Simulation summary

| compound | system | method | remark | result |
|---|---|---|---|---|
| interstitial O in amorphous InGaZnO4 | at a site where it rests at charge 0 as a peroxide ion, with O bonded to Ga at 2.00 Å, Zn at 2.28 Å, and O bonded to Ga at 1.93 Å, Zn at 2.14 Å, In at 2.43 Å, Fermi level at the conduction band minimum, against ½O2 | HSE06 (relaxed in HSE06) | a learned potential made the glass; not checked against measurements, and a related check on crystals missed; one site in one model; a lower form of another sort isn't counted | formation energy (charge -1) 0.60 eV |
| adsorbed RuH(PF3)4 on the Ru/Si-terminated (110) surface of CsCl-type RuSi | - | rev-vdW-DF2 | this method missed its lab check; some starts fell apart, so it may be short-lived | formation energy (against Ru(s), HF(g), PH3(g) and H2(g)) -8.51 eV |
| nitrogen-on-oxygen substitutional defect in amorphous indium-gallium-zinc oxide (In:Ga:Zn molar ratio of 1:4:1) | mean over sites, Fermi level at the conduction band minimum, against ½N2 and ½O2 | r2SCAN | a learned potential made the glass; not checked against measurements, and a related check on crystals missed | formation energy (charge +1) 5.59 eV; formation energy (charge -1) 3.83 eV |
| Ru(10-15) with adsorbed CH2CHCC | - | RPBE//rev-vdW-DF2 | the same calculation in rev-vdW-DF2 missed its lab check | formation energy (against CH4(g) and H2(g)) 4.28 eV |
| Ir(cyclo[C(CHCH3)CHCHCHCH])(cod) adsorbed on Si-terminated IrSi(011) (axes b < a < c) | cod: 1,5-cyclooctadiene | r2SCAN+rVV10//rev-vdW-DF2 | the same calculation in rev-vdW-DF2 missed its lab check; some starts fell apart, so it may be short-lived | formation energy (against Ir(s), CH4(g) and H2(g)) 14.61 eV |
| Ir(111) with adsorbed CHCHO | - | rev-vdW-DF2 | this method missed its lab check | formation energy (against CH4(g), H2O(g) and H2(g)) 1.96 eV |
| Al(CH3)I on Al-terminated Al3Ta(110) | - | rev-vdW-DF2 | this method missed its lab check | formation energy (against Al(s), CH4(g), HI(g) and H2(g)) -1.46 eV |
| Si on C's site near the interface of SiO2 on the polar faces of 4H-SiC | 0.4 Å into the 4H-SiC from interface 2, the C face, (000-1), of 4H-SiC against SiO2, at a site bonded to 4 Si, Fermi level at the VBM of 4H-SiC, against Si and graphite | HSE06 | one site in one model; includes a wider rearrangement of the stack; not checked against measurements | formation energy (charge +2) 4.07 eV |
| Co(CO) adsorbate on the silicon-terminated (111) face of CoSi2 already covered by 16.1 additional silicon atoms per square nanometer | A = 1.12 nm² | RPBE//rev-vdW-DF2 | the same calculation in rev-vdW-DF2 missed its lab check on clean surfaces | formation energy (against Co(s), CH4(g), H2O(g) and H2(g)) 1.36 eV; change in adsorption energy from the clean surface (positive if weaker) 0.71 eV |
| TaH3Cp adsorbed on N-terminated ε-TaN(10-11) | - | optB88-vdW//rev-vdW-DF2 | the same calculation in rev-vdW-DF2 missed its lab check | formation energy (against Ta(s), CH4(g) and H2(g)) 1.60 eV |
| O interstitial in amorphous In-Ga-O (In:Ga = 2:1) | at a site where it rests at charge 0 as a peroxide ion, with O bonded to In at 2.26 Å, In at 2.35 Å, and O bonded to Ga at 1.93 Å, In at 2.21 Å, In at 2.40 Å, Fermi level at the conduction band minimum, against ½O2 | DD-PBE0 | a learned potential made the glass; not checked against measurements, and a related check on crystals missed; a single hole may be bound too weakly; one site in one model | formation energy (charge -1) -0.17 eV |
| Rh(211) slab with adsorbed atomic O | - | r2SCAN+rVV10//rev-vdW-DF2 | the same calculation in rev-vdW-DF2 missed its lab check; the slab's lower magnetic state isn't used | formation energy (against H2O(g) and H2(g)) 0.11 eV |